silver, -1.5% isotropic strain within the (001) plane; SCC-DFTB (tight binding) (remark: doubtful: the k-mesh, or the interpolation on it, may be too coarse); energy relative to the unstrained cell: -0.353 meV/atom; mean in-plane stress, positive in tension: -0.319 GPa
fluorite-type CoSi2 [Fm-3m]; PBE+rVV10L; lowest optical phonon at the zone centre (negative if imaginary): 329.6 cm⁻¹
zinc-blende cadmium sulfide, -0.75% isotropic strain within the (111) plane; GGA-PBEsol; lattice constant a: 5.818 Å; density: 4.873 g/cm³; mean distance to the nearest neighbour: 2.519 Å; shortest distance from Cd to its first shell of neighbours: 2.519 Å; longest distance from Cd to its first shell of neighbours: 2.521 Å; strain normal to the (111) plane: 0.636 % [expt.: unstrained CdS (sphalerite, F-43m): density 4.826 g/cm³; unstrained CdS (zincblende, F-43m): a = 5.82 Å (300 K)]
C15 HfNi2 [Fd-3m, cubic]; GGA-PBEsol; Poisson's ratio (Hill average): 0.301; longitudinal speed of sound in a polycrystal: 5.069 km/s; transverse speed of sound in a polycrystal: 2.705 km/s; elastic Debye temperature: 380.2 K